DFT results

- ordered Hf₀.₅Zr₀.₅O₂ in Pc, No. 7, Hf-site Co, net spin 3 μB at charge -2 and 2 μB at charge -3: HSE06 (remark: the host also self-traps holes; such values missed their lab check) emission linewidth at 0 K for hole capture by the -3 charge state 0.49 eV
- monoclinic hafnium dioxide, Hf-site Ni, net spin 1 μB at charge +1 and 2 μB at charge 0: HSE06 (remark: the same atoms are lower as another defect; the spin is unsure; such values missed their lab check) emission FWHM at 0 K for electron capture in charge state +1 0.59 eV
- monoclinic zirconium oxide in P2₁/c, No. 14, Zr-site Re, net spin 1 μB at charge +2 and 2 μB at charge +1: DD-r2SCAN (remark: the host also self-traps holes; such values missed their lab check) emission linewidth at 0 K for hole capture by the +1 charge state 0.52 eV
- Si (elemental silicon), S-Ni pair (S_Si–Niᵢ), net spin 0 μB at charge 0 and 1 μB at charge -1, in a metastable form at charge 0: HISS (remark: it has rearranged away from the named sites; such values missed their lab check) emission FWHM at 0 K for electron capture in charge state 0 0.13 eV, emission linewidth at 0 K for hole capture by the -1 charge state 0.13 eV
- β-trisilicon tetranitride in P6₃/m, No. 176, Si-site Ta, net spin 0 μB at charge -1 and 1 μB at charge -2: r2SCAN (remark: the spin is unsure; such values missed their lab check) emission linewidth at 0 K for hole capture by the -2 charge state 0.50 eV
- corundum (aluminium oxide), Al-site Fe, net spin 4 μB at charge +1 and 5 μB at charge 0, in a metastable form at charge +1: HSE06 (remark: such values missed their lab check) emission FWHM at 0 K for electron capture in charge state +1 0.79 eV
- GaN (gallium(III) nitride), Sn-vacancy pair (Sn_Ga–V_Ga), net spin 2 μB at charge 0 and 1 μB at charge -1: r2SCAN (remark: such values missed their lab check) emission FWHM at 0 K for electron capture in charge state 0 0.31 eV, emission linewidth at 0 K for hole capture by the -1 charge state 0.34 eV
- Ge (germanium), substitutional Co dopant, net spin 1 μB at charge 0 and 2 μB at charge -1: HISS (remark: may be a broken-symmetry spin state; depends on the cell's size; such values missed their lab check) emission FWHM at 0 K for electron capture in charge state 0 0.06 eV, emission linewidth at 0 K for hole capture by the -1 charge state 0.05 eV
- 4H-carborundum, Si-site Ta, on the quasi-cubic site of Si, net spin 1 μB at charge 0 and 2 μB at charge -1: DD-r2SCAN (remark: such values missed their lab check) emission linewidth at 0 K for hole capture by the -1 charge state 0.31 eV
- alpha-quartz SiO2 in P3221, As on Si's site, net spin 0 μB at charge +1 and 1 μB at charge 0: HSE06 (remark: one charge is never the lowest (negative U); such values missed their lab check) emission FWHM at 0 K for electron capture in charge state +1 0.51 eV, emission linewidth at 0 K for hole capture by the 0 charge state 0.71 eV
- β-gallia, O-site C, on the O site with 3 Ga neighbours at a mean 1.87 Å, net spin 0 μB at charge +2 and 1 μB at charge +1, in a metastable form at charge +2: HSE06 (remark: one charge is never the lowest (negative U); a lower electronic state was found; such values missed their lab check) emission FWHM at 0 K for electron capture in charge state +2 0.59 eV
- InGaZnO₄ (indium gallium zinc oxide) in P2/m, No. 10, O-site S, with its cations ordered, on the O site with 1 Ga + 3 In neighbours at a mean 2.15 Å, net spin 1 μB at charge +5 and 0 μB at charge +4, in a metastable form at charge +4: DD-r2SCAN (remark: it has rearranged away from the named sites; one charge is never the lowest (negative U); an unsure charge correction; such values missed their lab check) emission FWHM at 0 K for electron capture in charge state +5 0.66 eV
- zinc-blende Si₀.₅Ge₀.₅ in F-43m, No. 216, B-vacancy pair (B_Si–V_Ge), an ordered alloy, net spin 1 μB at charge 0 and 0 μB at charge -1: HISS (remark: the same atoms are lower as another defect; the spin is unsure; such values missed their lab check) emission FWHM at 0 K for electron capture in charge state 0 0.07 eV, emission linewidth at 0 K for hole capture by the -1 charge state 0.08 eV
- Si₂N₂O (disilicon dinitride oxide) in Cmc2₁, No. 36, Si-site Sn, net spin 0 μB at charge 0 and 1 μB at charge -1: HSE06 (remark: one charge is never the lowest (negative U); such values missed their lab check) emission linewidth at 0 K for hole capture by the -1 charge state 0.61 eV